Calculated properties

| formula | space group | system | observed | theory | remark | specific surface energy [J m-2] |
|---|---|---|---|---|---|---|
| In<sub>3</sub>Ni<sub>2</sub>(0001) slab | P-3m1 | d<sub>slab</sub> = 5.2 Å | - | DFT (LDA) | - | 1.2 |
| NiAu | C2/m | (001) surface, 12.9 Å film | - | vdW-DF-C09 | doubtful: it includes the strain energy of another functional's geometry | 2.1 |
| Pb5S4Te | I4/m | (110) surface, 13.4 Å film | - | PET-OMat-S (machine-learned potential) | - | 0.2 |
| LiF | Fm-3m | (110) surface, 4.3 Å film | LiF (Fm-3m): surface energy = 0.34 J/m² (experimental) | DFT-PBEsol | - | 0.9 |